ordered YTe0.5S0.5 in P63/mmc, hexagonal by DFT (LDA) → mean density of states in a window of roughly ±0.2 eV centred on EF 0.259 states/eV per atom, arithmetic mean of the Voigt and Reuss shear moduli 50.27 GPa, Hill-averaged Young's modulus 127.5 GPa, elastic constant C11 134.0 GPa, elastic constant C12 60.11 GPa, elastic constant C13 71.97 GPa